First-principles data

formula	space group	system	functional	result	measured
cobalt(II) oxide (CoO)	#216	all spins aligned parallel	DFT-PBEsol	cell parameter a 4.351 Å; ρ 6.044 g cm⁻³; average distance from each atom to its closest neighbor 1.884 Å	CoO (fcc, Fm-3m): density 6.45 g/cm³; CoO (zinc blende, F-43m): a = 4.544 Å
Nb3CoNi2Si3	P3m1	-	DFT-r2SCAN	cell parameter a 3.817 Å; c lattice constant 10.66 Å; ρ 6.659 g cm⁻³; average distance from each atom to its closest neighbor 2.370 Å; d_min(Co–first shell) 2.326 Å; longest Co bond length in the first coordination shell 2.479 Å	-